Relaxed structures from a DFT study of interstitial Mo in Ge4Se3S (P-1)

They can include metastable forms and reference structures, such as a clean host or a free molecule. Learned potentials proposed many of the starting structures, and made any amorphous part.

A periodic cell (Ge32MoS8Se24, charge +4, atomic moments summing to 1.7 μB), relaxed in r2SCAN+rVV10 with forces of up to 0.15 eV/Å left:
65
Lattice="-11.7588 0.0165 -0.0215 3.5389 -2.9523 -10.8487 -3.7098 -11.5476 0.0072" pbc="T T T"
Ge -4.894 -4.51 -10.293
Ge -11.854 -13.357 -9.595
Ge -6.037 -13.484 -9.47
Ge -3.487 -10.562 -9.527
Ge -1.032 -7.663 -9.537
Ge -9.313 -10.638 -9.427
Ge -6.881 -7.529 -9.44
Ge 1.489 -4.811 -9.367
Se -2.57 -13.832 -9.267
Se -0.112 -10.861 -9.258
Se -3.554 -8.019 -9.31
Se -6.013 -10.914 -9.246
Se -9.383 -8.065 -9.204
Se -1.052 -5.144 -9.235
Se -8.553 -13.909 -8.985
Se -6.963 -4.987 -8.954
S -3.935 -5.237 -7.197
S -3.072 -10.887 -7.148
Se -6.463 -7.979 -7.004
Se -0.667 -7.992 -7.017
Se -1.799 -2.226 -7.019
Se -7.737 -2.059 -7
S -8.782 -10.882 -6.938
S -9.968 -5.233 -6.899
Ge -3.02 -13.292 -6.829
Ge -0.703 -10.507 -6.8
Ge -3.949 -7.626 -6.8
Mo -5.795 -3.733 -6.849
Ge -6.363 -10.512 -6.745
Ge -9.903 -7.687 -6.73
Ge -1.623 -4.758 -6.737
Ge -8.862 -12.898 -5.849
Ge -7.986 -4.855 -5.797
Ge -12.666 -12.779 -4.82
Ge -5.151 -4.196 -4.297
Ge -4.361 -9.752 -4.176
Ge -10.33 -9.459 -4.173
Ge -1.987 -7.039 -4.18
Ge 0.306 -4.055 -4.21
Ge -3.041 -1.265 -4.138
Se -10.276 -12.095 -3.963
Ge -7.742 -6.863 -4.046
S -8.98 -3.6 -4.021
Se -4.331 -12.328 -3.896
S -7.892 -9.173 -3.881
S -1.981 -9.442 -3.791
Se -5.264 -6.596 -3.813
Se -11.234 -6.546 -3.839
S -2.936 -3.637 -3.838
Se -5.9 -3.59 -1.988
Se -9.51 -0.694 -1.75
Se -3.593 -0.628 -1.779
Se -4.892 -9.394 -1.654
Se -8.34 -6.413 -1.691
Se -11.744 -3.631 -1.689
Se -10.789 -9.379 -1.642
Se -2.389 -6.518 -1.637
Ge -8.398 -3.898 -1.579
Ge -7.415 -9.616 -1.457
Ge -6.034 -1.096 -1.485
Ge -13.329 -9.708 -1.431
Ge -10.893 -6.839 -1.325
Ge -2.483 -4.014 -1.339
Ge -0.22 -1.122 -1.345
Ge -4.863 -6.882 -1.183

A periodic cell (Ge32MoS8Se24, charge +2, atomic moments summing to 1.7 μB), relaxed in r2SCAN+rVV10 with forces of up to 0.19 eV/Å left:
65
Lattice="-11.7588 0.0165 -0.0215 3.5389 -2.9523 -10.8487 -3.7098 -11.5476 0.0072" pbc="T T T"
Ge -4.849 -4.51 -10.377
Ge -11.913 -13.411 -9.583
Ge -5.994 -13.46 -9.489
Ge -3.455 -10.562 -9.524
Ge -1.028 -7.681 -9.538
Ge 1.389 -4.794 -9.454
Ge -9.279 -10.634 -9.408
Ge -6.847 -7.539 -9.449
Se -2.642 -13.803 -9.284
Se -5.983 -10.892 -9.253
Se -3.535 -8.028 -9.265
Se -0.075 -10.901 -9.232
Se -9.355 -8.063 -9.202
Se -1.12 -5.159 -9.249
Se -8.527 -13.874 -9.115
Se -6.919 -4.991 -9.033
S -3.027 -10.912 -7.14
S -3.884 -5.221 -7.138
Se -6.449 -7.956 -6.997
Se -0.641 -8.011 -7.023
S -10.065 -5.193 -7.033
Mo -5.654 -3.623 -7.01
Se -7.889 -2.166 -6.995
Se -1.844 -2.223 -7.021
S -8.752 -10.872 -6.946
Ge -3.04 -13.319 -6.806
Ge -0.655 -10.539 -6.778
Ge -6.331 -10.484 -6.745
Ge -9.887 -7.606 -6.725
Ge -3.935 -7.588 -6.747
Ge -1.586 -4.754 -6.712
Ge -8.005 -4.579 -6.097
Ge -8.715 -12.961 -5.966
Ge -12.632 -12.781 -4.664
Ge -5.211 -4.133 -4.308
Ge -10.234 -9.614 -4.181
Ge -7.827 -6.939 -4.16
Ge 0.368 -4.019 -4.185
Ge -4.352 -9.731 -4.137
Ge -1.995 -6.978 -4.143
Ge -3.012 -1.224 -4.104
Se -10.183 -12.228 -3.977
S -8.921 -3.616 -3.976
Se -4.257 -12.304 -3.877
Se -5.293 -6.586 -3.852
Se -11.231 -6.521 -3.854
S -1.975 -9.387 -3.785
S -7.845 -9.326 -3.821
S -2.939 -3.618 -3.829
Se -5.881 -3.633 -1.85
Se -9.459 -0.669 -1.792
Se -10.768 -9.383 -1.666
Se -8.302 -6.476 -1.673
Se -11.739 -3.61 -1.666
Se -3.557 -0.691 -1.677
Se -4.884 -9.393 -1.624
Se -2.402 -6.485 -1.626
Ge -8.356 -3.977 -1.511
Ge -13.297 -9.675 -1.442
Ge -7.411 -9.673 -1.425
Ge -2.495 -3.966 -1.372
Ge -6.002 -1.155 -1.426
Ge -0.174 -1.103 -1.355
Ge -4.904 -6.852 -1.294
Ge -10.832 -6.839 -1.348

A periodic cell (Ge32MoS8Se24, charge +2, atomic moments summing to 3.2 μB), relaxed in r2SCAN+rVV10 with forces of up to 0.15 eV/Å left:
65
Lattice="-11.7588 0.0165 -0.0215 3.5389 -2.9523 -10.8487 -3.7098 -11.5476 0.0072" pbc="T T T"
Ge -4.818 -4.543 -10.361
Ge -11.88 -13.405 -9.57
Ge -5.977 -13.468 -9.487
Ge -9.294 -10.609 -9.451
Ge -3.46 -10.571 -9.515
Ge -1.043 -7.686 -9.538
Ge -6.872 -7.558 -9.507
Ge 1.381 -4.802 -9.482
Se -2.611 -13.819 -9.279
Se -3.546 -8.041 -9.259
Se -1.126 -5.161 -9.253
Se -5.982 -10.909 -9.249
Se -0.081 -10.895 -9.245
Se -9.383 -8.045 -9.246
Se -8.499 -13.89 -9.143
Se -6.941 -5.038 -9.115
S -3.884 -5.249 -7.156
S -3.014 -10.913 -7.129
S -10.076 -5.196 -7.055
S -8.786 -10.838 -7.008
Se -0.653 -8.023 -7.028
Se -6.477 -7.934 -7.03
Mo -5.677 -3.636 -7.01
Se -7.802 -2.157 -6.984
Se -1.816 -2.229 -7.013
Ge -3.011 -13.316 -6.801
Ge -6.387 -10.457 -6.753
Ge -0.637 -10.55 -6.78
Ge -9.897 -7.613 -6.764
Ge -3.965 -7.618 -6.742
Ge -1.587 -4.766 -6.727
Ge -8.027 -4.654 -6.043
Ge -8.627 -12.897 -5.89
Ge -12.674 -12.768 -4.59
Ge -5.226 -4.122 -4.284
Ge -10.247 -9.613 -4.174
Ge -1.996 -6.982 -4.152
Ge -7.841 -6.943 -4.155
Ge 0.334 -4.021 -4.182
Ge -4.329 -9.742 -4.14
Ge -2.96 -1.198 -4.067
S -8.96 -3.606 -3.964
Se -10.2 -12.216 -3.946
Se -5.313 -6.57 -3.858
Se -11.244 -6.519 -3.854
Se -4.182 -12.294 -3.847
S -1.956 -9.389 -3.785
S -7.848 -9.331 -3.829
S -2.946 -3.606 -3.819
Se -5.903 -3.615 -1.858
Se -9.426 -0.675 -1.783
Se -10.759 -9.379 -1.659
Se -8.312 -6.468 -1.679
Se -11.749 -3.612 -1.673
Se -4.881 -9.385 -1.63
Se -2.417 -6.485 -1.639
Se -3.541 -0.68 -1.647
Ge -8.38 -3.968 -1.51
Ge -13.284 -9.676 -1.433
Ge -7.405 -9.665 -1.428
Ge -2.506 -3.97 -1.364
Ge -5.998 -1.123 -1.421
Ge -4.912 -6.852 -1.288
Ge -10.837 -6.836 -1.339
Ge -0.14 -1.104 -1.324

A periodic cell (Ge32MoS8Se24), relaxed in r2SCAN+rVV10 with forces of up to 0.13 eV/Å left:
65
Lattice="-11.7588 0.0165 -0.0215 3.5389 -2.9523 -10.8487 -3.7098 -11.5476 0.0072" pbc="T T T"
Ge -0.246 -13.186 -10.192
Ge -7 -7.709 -9.58
Ge -5.78 -13.44 -9.487
Ge -1.083 -7.706 -9.5
Ge -4.473 -4.79 -9.438
Se -6.121 -10.921 -9.255
Ge -9.542 -10.633 -9.299
Ge -3.581 -10.505 -9.286
Se -3.628 -7.955 -9.28
Se -7.002 -5.177 -9.279
Ge 1.41 -4.618 -9.345
Se -8.272 -13.821 -9.169
Se -9.515 -8.047 -9.248
Se -1.113 -5.136 -9.194
Se -2.415 -13.643 -8.976
Se -0.305 -11.021 -8.89
Se -7.504 -2.347 -7.352
Se -6.571 -8.007 -7.082
S -4.088 -5.162 -7.052
S -8.984 -10.902 -6.971
Se -0.654 -7.995 -6.973
S -9.925 -5.102 -7.05
S -3.306 -10.738 -6.93
Se -1.827 -2.327 -6.882
Ge -6.564 -10.551 -6.777
Ge -4.054 -7.555 -6.821
Ge -9.898 -7.519 -6.755
Ge -7.527 -4.79 -6.755
Mo -1.433 -12.386 -6.721
Ge -1.705 -4.873 -6.716
Ge -8.854 -13.331 -6.635
Ge -12.229 -10.246 -5.757
Ge 0.316 -1.912 -5.752
Ge -4.29 -9.776 -4.973
Ge -8.753 -1.369 -4.455
Ge -10.085 -9.707 -4.238
Ge -2.053 -6.842 -4.185
Ge -7.801 -7.029 -4.13
Ge -11.175 -3.998 -4.097
Ge -5.41 -4.004 -4.118
Ge -3.259 -1.176 -4.115
S -2.005 -9.303 -3.995
Se -10.086 -12.242 -3.859
Se -4.445 -12.191 -3.861
Se -11.249 -6.484 -3.921
S -7.483 -9.357 -3.753
Se -5.332 -6.509 -3.764
S -8.829 -3.682 -3.844
S -3.045 -3.586 -3.752
Se -9.372 -0.704 -1.968
Se -10.788 -9.345 -1.722
Se -11.794 -3.566 -1.693
Ge -13.273 -9.74 -1.598
Se -4.79 -9.345 -1.595
Se -8.344 -6.483 -1.626
Se -2.434 -6.5 -1.626
Se -5.942 -3.565 -1.628
Se -3.48 -0.7 -1.594
Ge -7.303 -9.674 -1.399
Ge -10.851 -6.829 -1.358
Ge -8.452 -3.952 -1.401
Ge -2.58 -3.951 -1.396
Ge -0.023 -1.061 -1.343
Ge -5.992 -1.028 -1.317
Ge -4.933 -6.853 -1.243

A periodic cell (Ge32MoS8Se24, atomic moments summing to 1.5 μB), relaxed in r2SCAN+rVV10:
65
Lattice="-11.7588 0.0165 -0.0215 3.5389 -2.9523 -10.8487 -3.7098 -11.5476 0.0072" pbc="T T T"
Ge -0.253 -13.207 -10.159
Ge -6.997 -7.698 -9.585
Ge -5.792 -13.436 -9.508
Ge -1.08 -7.706 -9.512
Ge -4.476 -4.812 -9.44
Se -6.106 -10.909 -9.257
Ge -9.535 -10.628 -9.335
Ge -3.568 -10.512 -9.28
Se -3.621 -7.956 -9.281
Se -7.01 -5.166 -9.271
Ge 1.414 -4.641 -9.336
Se -8.284 -13.835 -9.217
Se -9.51 -8.044 -9.244
Se -1.112 -5.138 -9.185
Se -2.412 -13.673 -8.951
Se -0.299 -10.996 -8.932
Se -7.472 -2.303 -7.382
Se -6.569 -8.008 -7.082
S -4.085 -5.14 -7.058
S -8.977 -10.92 -7.007
Se -0.629 -7.948 -6.951
S -9.903 -5.111 -7.031
S -3.296 -10.733 -6.921
Se -1.784 -2.264 -6.95
Ge -6.571 -10.558 -6.788
Ge -4.05 -7.548 -6.817
Ge -8.804 -13.344 -6.697
Mo -1.331 -12.283 -6.719
Ge -9.865 -7.525 -6.747
Ge -7.511 -4.754 -6.747
Ge -1.706 -4.796 -6.705
Ge -12.288 -10.145 -5.75
Ge 0.415 -1.945 -5.764
Ge -4.313 -9.802 -4.937
Ge -8.726 -1.313 -4.441
Ge -2.036 -6.828 -4.177
Ge -10.128 -9.741 -4.125
Ge -7.844 -6.975 -4.137
Ge -11.181 -4.053 -4.144
Ge -5.425 -3.999 -4.116
Ge -3.227 -1.171 -4.133
S -2.031 -9.288 -3.975
Se -4.407 -12.203 -3.882
Se -11.251 -6.614 -3.872
Se -10.069 -12.288 -3.818
S -7.672 -9.369 -3.776
Se -5.36 -6.522 -3.774
S -8.826 -3.673 -3.842
S -3.043 -3.584 -3.776
Se -9.374 -0.708 -1.967
Se -10.783 -9.393 -1.66
Se -11.803 -3.567 -1.705
Ge -13.281 -9.759 -1.573
Se -4.855 -9.344 -1.628
Se -8.355 -6.496 -1.626
Se -2.459 -6.493 -1.637
Se -5.932 -3.601 -1.615
Se -3.464 -0.694 -1.595
Ge -7.345 -9.682 -1.38
Ge -8.455 -3.963 -1.414
Ge -2.58 -3.942 -1.415
Ge -0.043 -1.072 -1.359
Ge -10.863 -6.851 -1.339
Ge -4.966 -6.855 -1.252
Ge -5.965 -1.07 -1.268

A periodic cell (Ge32MoS8Se24, charge -2), relaxed in r2SCAN+rVV10 with forces of up to 0.15 eV/Å left:
65
Lattice="-11.7588 0.0165 -0.0215 3.5389 -2.9523 -10.8487 -3.7098 -11.5476 0.0072" pbc="T T T"
Ge -11.85 -13.34 -9.746
Ge -9.342 -10.463 -9.571
Ge -3.517 -10.59 -9.456
Ge -7.067 -7.657 -9.526
Ge -1.069 -7.688 -9.489
Se -2.626 -13.718 -9.429
Ge -6 -13.454 -9.403
Se -0.111 -10.833 -9.413
Ge 1.343 -4.747 -9.444
Se -3.606 -8.038 -9.252
Se -1.193 -5.164 -9.253
Ge -4.608 -4.775 -9.348
Se -7.121 -5.117 -9.222
Se -6.029 -10.923 -9.119
Se -9.485 -8.04 -9.144
Se -8.512 -13.814 -9.009
Se -7.952 -2.099 -7.222
S -2.947 -10.969 -7.143
S -8.948 -10.895 -7.062
S -10.154 -4.786 -7.114
Ge -0.67 -10.515 -6.954
Se -6.562 -7.96 -7.018
S -4.102 -5.203 -7.027
Se -1.668 -2.304 -7.001
Se -0.763 -8.026 -6.944
Ge 1.04 -2.051 -6.897
Ge -4.041 -7.613 -6.739
Ge -1.713 -4.779 -6.744
Ge -7.809 -4.581 -6.73
Ge -6.575 -10.477 -6.559
Ge -8.764 -13.189 -6.442
Ge -10.213 -7.478 -5.864
Mo -10.855 -11.797 -5.573
Ge -10.384 -9.641 -4.46
Ge -4.188 -9.855 -4.289
Ge -7.874 -7.059 -4.166
Ge -2.178 -6.862 -4.177
Ge -3.201 -1.248 -4.213
Ge -12.694 -12.542 -4.065
Ge -5.488 -3.768 -4.119
Ge 0.393 -3.81 -4.146
Se -3.6 -12.322 -3.959
S -7.877 -9.443 -3.911
Se -5.433 -6.558 -3.923
Se -11.389 -6.358 -3.879
S -1.931 -9.228 -3.82
S -3.075 -3.645 -3.82
S -8.988 -3.445 -3.81
Se -5.711 -1.072 -3.675
Se -10.725 -9.314 -1.854
Se -4.848 -9.493 -1.793
Se -8.39 -6.459 -1.672
Se -2.515 -6.466 -1.674
Se -11.841 -3.575 -1.668
Ge -7.347 -9.844 -1.551
Se -5.932 -3.781 -1.568
Se -3.257 -0.844 -1.557
Se -9.125 -0.617 -1.594
Ge -13.182 -9.609 -1.463
Ge -5.042 -6.937 -1.468
Ge -10.839 -6.871 -1.354
Ge -8.498 -3.931 -1.42
Ge -2.62 -3.905 -1.43
Ge 0.071 -1.025 -1.391
Ge -5.768 -1.258 -1.07

A periodic cell (Ge32MoS8Se24, charge -2, atomic moments summing to 1.4 μB), relaxed in r2SCAN+rVV10 with forces of up to 0.10 eV/Å left:
65
Lattice="-11.7588 0.0165 -0.0215 3.5389 -2.9523 -10.8487 -3.7098 -11.5476 0.0072" pbc="T T T"
Ge -11.819 -13.349 -9.769
Ge -9.351 -10.433 -9.57
Ge -3.508 -10.586 -9.451
Ge -1.071 -7.695 -9.505
Ge -7.077 -7.626 -9.53
Ge 1.341 -4.763 -9.459
Se -2.576 -13.729 -9.419
Ge -5.941 -13.451 -9.439
Se -0.112 -10.835 -9.407
Ge -4.602 -4.757 -9.368
Se -1.201 -5.172 -9.26
Se -9.497 -8 -9.18
Se -3.599 -8.044 -9.245
Se -7.13 -5.085 -9.213
Se -8.43 -13.79 -9.08
Se -6.018 -10.926 -9.12
Se -7.872 -2.132 -7.236
S -2.955 -10.988 -7.132
S -8.98 -10.861 -7.071
S -10.173 -4.794 -7.119
Ge -0.707 -10.501 -6.961
Se -6.566 -7.959 -7.018
S -4.115 -5.172 -7.033
Se -1.63 -2.3 -7.008
Se -0.747 -8.039 -6.939
Ge 1.055 -2.083 -6.88
Ge -4.055 -7.588 -6.732
Ge -1.719 -4.776 -6.744
Ge -7.833 -4.623 -6.728
Ge -6.605 -10.499 -6.563
Ge -8.708 -13.169 -6.456
Ge -10.204 -7.499 -5.829
Mo -10.831 -11.8 -5.546
Ge -10.346 -9.639 -4.375
Ge -4.228 -9.837 -4.259
Ge -7.854 -7.069 -4.156
Ge -2.184 -6.88 -4.179
Ge -3.141 -1.196 -4.218
Ge -12.764 -12.534 -4.09
Ge -5.481 -3.826 -4.128
Ge 0.408 -3.813 -4.134
Se -3.724 -12.318 -3.964
S -7.871 -9.455 -3.894
Se -5.407 -6.584 -3.917
Se -11.385 -6.369 -3.862
S -3.068 -3.617 -3.851
S -1.949 -9.246 -3.809
S -8.974 -3.439 -3.826
Se -5.744 -1.13 -3.687
Se -4.86 -9.472 -1.761
Se -10.721 -9.333 -1.842
Se -8.376 -6.473 -1.669
Se -2.513 -6.451 -1.68
Se -11.848 -3.577 -1.669
Se -5.937 -3.777 -1.572
Se -3.308 -0.807 -1.556
Se -9.157 -0.643 -1.602
Ge -7.357 -9.827 -1.505
Ge -2.629 -3.895 -1.456
Ge -13.191 -9.652 -1.445
Ge -5.029 -6.921 -1.435
Ge -8.487 -3.926 -1.438
Ge 0.034 -1.028 -1.414
Ge -10.821 -6.876 -1.336
Ge -5.818 -1.236 -1.075

A periodic cell (Ge32MoS8Se24, charge +6), relaxed in r2SCAN+rVV10:
65
Lattice="-11.7588 0.0165 -0.0215 3.5389 -2.9523 -10.8487 -3.7098 -11.5476 0.0072" pbc="T T T"
Ge -0.426 -13.342 -10.35
Ge -9.616 -10.146 -10.278
Se -8.391 -13.819 -9.728
Ge -6.974 -7.683 -9.593
Ge -5.792 -13.387 -9.54
Ge -3.463 -10.481 -9.384
Ge -1.111 -7.63 -9.445
Ge -4.515 -4.936 -9.384
Ge 1.407 -4.798 -9.416
Se -2.588 -13.794 -9.25
Se -5.983 -10.887 -9.296
Se -6.995 -5.141 -9.254
Se -9.484 -7.939 -9.233
Se -3.627 -7.931 -9.244
Se -1.123 -5.123 -9.192
Se -0.177 -10.892 -9.15
Mo -9.971 -12.376 -8.657
Se -6.554 -8.056 -7.055
S -9.838 -5.137 -7.055
S -8.808 -11.403 -7.02
S -4.113 -5.05 -7.027
Se -7.319 -2.24 -7.027
Se -1.847 -2.195 -7.032
S -3.216 -10.833 -6.949
Se -0.654 -7.941 -6.897
Ge -6.287 -10.593 -6.818
Ge -4.067 -7.478 -6.755
Ge -7.457 -4.892 -6.783
Ge -3.031 -13.28 -6.667
Ge -1.724 -4.716 -6.736
Ge -9.848 -7.54 -6.618
Ge -0.874 -10.444 -6.287
Ge -5.4 -1.679 -5.398
Ge -1.822 -7.023 -4.663
Ge -4.342 -9.823 -4.326
Ge -11.259 -3.949 -4.203
Ge -9.069 -1.197 -4.16
Ge -10.187 -9.573 -4.13
Ge -7.882 -6.872 -4.107
S -1.946 -9.467 -4.029
Se -4.371 -12.351 -3.864
Se -11.173 -6.485 -3.912
Ge -5.224 -4.006 -3.912
Ge -3.089 -1.401 -3.921
S -7.824 -9.301 -3.776
Se -5.336 -6.478 -3.753
S -8.866 -3.569 -3.84
Se -10.328 -12.121 -3.574
S -2.905 -3.733 -3.607
Se -10.771 -9.326 -1.686
Se -4.913 -9.317 -1.657
Se -9.466 -0.696 -1.706
Ge -13.274 -9.711 -1.637
Se -2.452 -6.511 -1.584
Se -8.369 -6.416 -1.617
Se -11.764 -3.609 -1.636
Se -5.932 -3.603 -1.57
Se -3.528 -0.686 -1.579
Ge -8.497 -3.873 -1.452
Ge -7.477 -9.676 -1.409
Ge -10.855 -6.814 -1.405
Ge -0.145 -1.133 -1.343
Ge -4.962 -6.785 -1.189
Ge -2.487 -3.957 -1.174
Ge -5.94 -1.14 -1.038

A periodic cell (Ge32MoS8Se24, charge -1, atomic moments summing to 0.7 μB), relaxed in r2SCAN+rVV10 with forces of up to 0.13 eV/Å left:
65
Lattice="-11.7588 0.0165 -0.0215 3.5389 -2.9523 -10.8487 -3.7098 -11.5476 0.0072" pbc="T T T"
Ge -0.239 -13.194 -10.168
Ge -7.006 -7.694 -9.585
Ge -5.815 -13.43 -9.514
Ge -1.09 -7.697 -9.506
Ge -4.494 -4.8 -9.427
Se -6.119 -10.905 -9.26
Ge -9.536 -10.619 -9.314
Ge -3.569 -10.504 -9.27
Se -3.633 -7.941 -9.294
Se -7.025 -5.167 -9.251
Ge 1.395 -4.622 -9.337
Se -8.304 -13.823 -9.179
Se -9.518 -8.033 -9.242
Se -1.129 -5.127 -9.192
Se -2.419 -13.653 -8.976
Se -0.297 -11.003 -8.911
Se -7.507 -2.313 -7.351
Se -6.556 -8.014 -7.085
S -4.085 -5.138 -7.056
S -8.979 -10.907 -6.988
Se -0.658 -7.987 -6.97
S -9.935 -5.094 -7.03
S -3.297 -10.686 -6.927
Se -1.782 -2.275 -6.943
Ge -6.557 -10.558 -6.783
Ge -4.026 -7.557 -6.818
Ge -8.84 -13.333 -6.652
Mo -1.39 -12.304 -6.718
Ge -9.914 -7.519 -6.743
Ge -7.539 -4.76 -6.72
Ge -1.706 -4.808 -6.706
Ge 0.405 -1.952 -5.756
Ge -12.232 -10.213 -5.694
Ge -4.345 -9.787 -4.903
Ge -8.75 -1.34 -4.454
Ge -10.127 -9.657 -4.198
Ge -1.994 -6.889 -4.176
Ge -11.227 -4.081 -4.19
Ge -7.778 -7.047 -4.145
Ge -5.424 -3.98 -4.112
Ge -3.252 -1.148 -4.116
S -2.041 -9.324 -3.95
Se -4.437 -12.188 -3.879
Se -11.215 -6.722 -3.896
S -8.865 -3.681 -3.869
Se -10.099 -12.248 -3.848
S -7.419 -9.372 -3.784
Se -5.319 -6.49 -3.771
S -3.05 -3.562 -3.773
Se -9.386 -0.718 -1.954
Se -10.769 -9.44 -1.651
Se -11.815 -3.552 -1.718
Ge -13.268 -9.762 -1.557
Se -4.776 -9.322 -1.582
Se -8.341 -6.513 -1.639
Se -2.424 -6.484 -1.628
Se -5.964 -3.582 -1.627
Se -3.478 -0.683 -1.589
Ge -7.291 -9.65 -1.432
Ge -10.847 -6.907 -1.367
Ge -8.48 -3.98 -1.446
Ge -2.574 -3.938 -1.413
Ge -0.057 -1.06 -1.366
Ge -5.992 -1.033 -1.318
Ge -4.923 -6.83 -1.247

A periodic cell (Ge32MoS8Se24, charge +1, atomic moments summing to 0.9 μB), relaxed in r2SCAN+rVV10 with forces of up to 0.10 eV/Å left:
65
Lattice="-11.7588 0.0165 -0.0215 3.5389 -2.9523 -10.8487 -3.7098 -11.5476 0.0072" pbc="T T T"
Ge -4.844 -4.496 -10.465
Ge -11.917 -13.423 -9.564
Ge -6.013 -13.462 -9.495
Ge -3.439 -10.572 -9.493
Ge -1.036 -7.675 -9.525
Ge -6.846 -7.535 -9.472
Ge 1.368 -4.799 -9.493
Ge -9.269 -10.652 -9.428
Se -2.658 -13.809 -9.297
Se -8.547 -13.896 -9.161
Se -5.972 -10.893 -9.25
Se -0.066 -10.903 -9.237
Se -9.354 -8.08 -9.215
Se -3.533 -8.045 -9.207
Se -1.129 -5.153 -9.213
Se -6.906 -4.976 -9.11
S -2.997 -10.946 -7.118
S -10.012 -5.21 -7.083
S -3.905 -5.223 -7.131
Mo -5.695 -3.655 -7.079
S -8.762 -10.9 -6.981
Se -0.633 -8.02 -7.018
Se -6.466 -7.942 -7.005
Se -7.923 -2.165 -6.988
Se -1.855 -2.213 -7.028
Ge -3.021 -13.36 -6.801
Ge -0.619 -10.559 -6.768
Ge -6.351 -10.477 -6.75
Ge -9.879 -7.616 -6.739
Ge -3.954 -7.58 -6.701
Ge -1.62 -4.731 -6.671
Ge -7.941 -4.603 -6.173
Ge -8.704 -13.035 -6.083
Ge -8.874 -1.253 -4.581
Ge -10.218 -9.702 -4.175
Ge -7.851 -6.953 -4.155
Ge -5.32 -4.044 -4.237
Ge 0.429 -3.991 -4.167
Ge -4.354 -9.718 -4.144
Ge -1.997 -6.935 -4.143
Ge -3.029 -1.203 -4.126
Se -10.135 -12.305 -3.941
Se -4.244 -12.286 -3.893
Se -5.329 -6.554 -3.862
Se -11.226 -6.501 -3.861
S -8.856 -3.62 -3.912
S -7.841 -9.367 -3.812
S -1.978 -9.351 -3.799
S -2.972 -3.599 -3.842
Se -9.452 -0.634 -1.823
Se -10.764 -9.371 -1.671
Se -8.306 -6.472 -1.657
Se -11.756 -3.584 -1.667
Se -5.888 -3.624 -1.67
Se -3.521 -0.706 -1.654
Se -4.88 -9.388 -1.63
Se -2.429 -6.461 -1.638
Ge -13.294 -9.639 -1.46
Ge -7.402 -9.7 -1.421
Ge -10.824 -6.827 -1.358
Ge -8.359 -3.957 -1.448
Ge -2.518 -3.93 -1.415
Ge -0.18 -1.066 -1.382
Ge -4.933 -6.843 -1.327
Ge -5.981 -1.158 -1.325

A periodic cell (Ge32MoS8Se24, charge +3, atomic moments summing to 0.9 μB), relaxed in r2SCAN+rVV10 with forces of up to 0.14 eV/Å left:
65
Lattice="-11.7588 0.0165 -0.0215 3.5389 -2.9523 -10.8487 -3.7098 -11.5476 0.0072" pbc="T T T"
Ge -4.893 -4.51 -10.287
Ge -11.858 -13.342 -9.552
Ge -6.044 -13.492 -9.468
Ge -3.488 -10.565 -9.522
Ge -1.025 -7.656 -9.53
Ge -9.321 -10.628 -9.415
Ge -6.866 -7.526 -9.435
Ge 1.479 -4.802 -9.376
Se -2.584 -13.821 -9.267
Se -0.127 -10.832 -9.255
Se -3.541 -8.021 -9.286
Se -6.019 -10.917 -9.247
Se -9.373 -8.059 -9.192
Se -1.061 -5.138 -9.226
Se -8.553 -13.916 -8.971
Se -6.959 -4.993 -8.942
S -3.074 -10.897 -7.148
S -3.945 -5.245 -7.145
Se -6.454 -7.982 -6.998
Se -0.654 -7.978 -7.015
Se -1.819 -2.227 -7.017
Se -7.778 -1.998 -6.994
S -8.796 -10.892 -6.943
S -9.942 -5.208 -6.911
Ge -3.031 -13.304 -6.825
Ge -0.703 -10.499 -6.794
Ge -3.939 -7.622 -6.773
Mo -5.781 -3.749 -6.827
Ge -6.371 -10.52 -6.745
Ge -9.888 -7.658 -6.716
Ge -1.634 -4.759 -6.728
Ge -8.94 -12.947 -5.923
Ge -7.928 -4.792 -5.866
Ge -12.684 -12.774 -4.843
Ge -5.127 -4.219 -4.343
Ge -4.371 -9.765 -4.164
Ge -10.314 -9.484 -4.171
Ge -1.992 -7.035 -4.172
Ge 0.314 -4.053 -4.228
Ge -3.057 -1.258 -4.158
Ge -7.753 -6.868 -4.078
Se -10.284 -12.111 -3.973
S -8.967 -3.597 -4.047
Se -4.33 -12.338 -3.879
S -7.883 -9.199 -3.87
S -1.989 -9.436 -3.779
Se -5.255 -6.616 -3.806
Se -11.232 -6.545 -3.847
S -2.916 -3.639 -3.822
Se -5.89 -3.602 -2.015
Se -3.594 -0.641 -1.763
Se -8.333 -6.409 -1.691
Se -11.73 -3.634 -1.692
Se -9.509 -0.687 -1.725
Se -10.79 -9.381 -1.643
Se -4.892 -9.401 -1.641
Se -2.391 -6.518 -1.629
Ge -8.386 -3.895 -1.614
Ge -7.421 -9.632 -1.455
Ge -6.033 -1.115 -1.501
Ge -13.331 -9.701 -1.421
Ge -10.878 -6.833 -1.334
Ge -2.473 -4.006 -1.349
Ge -0.218 -1.127 -1.339
Ge -4.875 -6.883 -1.201
